Calculated properties

With r²SCAN+rVV10, we obtain for the Ga3NiIr2Ti3 (10-10) surface [P-62m] (18.4 Å thick film) a density of states within about 0.2 eV of the Fermi level of 0.501 states/eV per atom.
Calculations on the Al3CuY3Si2 (10-10) surface [P-62m] (5.9 Å thick film) with r²SCAN+SOC yield a density of states within about 0.2 eV of the Fermi level of 0.263 states/eV per atom.
Calculations on La substituting for Ba in BaAu3Si [C2/m] (1 in 6) with MACE-MPA-0 (machine-learned potential) yield a substitution energy of -0.12 eV.
With PBEsol+D3, we obtain for a 2D sheet of Ga3AlIn4S6Se2 a hole mass (harmonic mean over directions) of 3.746 m_e.
Calculations on a sheet of Ca2CdI6 [C2/m] (1 layer) with r²SCAN+D3(BJ) yield a cleavage energy of 0.17 J/m².
With r2SCAN meta-GGA, we obtain for a neutral vacant Ga site (Va_Ga) in GaRu4Zr3 [P4/mmm] (supercell of 32 atoms) (remark: doubtful: the result may have an error that comes from the set-up or the analysis) a mean outward shift of the defect site's first shell of neighbours of -0.010 Å.
Calculations on a N atom occupying a C lattice site (N_C) in Sc2C [P-3m1] (1 of 9 replaced) with r2SCAN meta-GGA yield a substitution energy of -2.47 eV.
Calculations on GaY2Si2 [Immm] with SCAN+rVV10 (remark: doubtful: it includes the strain energy of another functional's geometry) yield a formation energy of -0.77 eV per atom.
Calculations on Al3GaP4 [Pmm2] (biaxially strained by -0.75% in the (100) plane ({110} in cubic notation)) with EV93 yield a median energy of the optical transitions of 5.016 eV.
Calculations on the (100) surface of Ca2SnS4 [Pbam] (10.6 Å film) with r²SCAN+D3(BJ) yield a surface energy of 1.09 J/m².
With PET-MAD-S 1.6 (machine-learned potential), we obtain for Y2Au2Hg3 [C2/m] an elastic Debye temperature of 140.9 K.
With r²SCAN+D3(BJ), we obtain for a neutral H interstitial in HfSn4S3Se7 [P3m1] (45-atom cell, from the pure elements) a formation energy of 0.91 eV.
With HSE06 hybrid DFT, we obtain for neutral O in an interstitial position (O_i) in VGe2 [I4/mmm] (supercell of 27 atoms) a density of states within about 0.4 eV of the Fermi level of 0.361 states/eV per atom.
With r2SCAN meta-GGA, we obtain for a neutral Ag vacancy (site 1 of 2) in Ag2TlBiCl6 [R3] (30-atom cell) a mean outward shift of the defect site's first shell of neighbours of 0.138 Å and a largest shift of a host atom of 1.461 Å.
Calculations on an Y atom occupying a Hf lattice site (Y_Hf) in HfCo2Si2 [I4/mmm] (1 of 5 replaced) with DFT-LDA yield a density of states within about 0.4 eV of the Fermi level of 0.589 states/eV per atom.
Calculations on SnGeCSi5 [P222] with HSE06 hybrid DFT yield a calculated band gap of 0.00 eV.